Computed values

With r²SCAN, we obtain for Sb diffusion along the coincidence interface of Ru(0001) with Ti-terminated TiN(111) (16:13 coincidence cell, rotation angle 13.9°, TiN strained by 0.3% and 0.3%) (remark: this method missed its lab check; an idealized interface) an activation energy Q for diffusion parallel to [21̄1̄0], incl. any defect formation of 3.74 eV, an activation energy Q for diffusion parallel to [011̄0], incl. any defect formation of 3.74 eV, a change in diffusion activation energy from bulk to boundary (direction of lowest activation energy) of -0.99 eV and an activation energy of the triple product sδD_gb minus that of bulk diffusion (easiest direction) of -1.86 eV.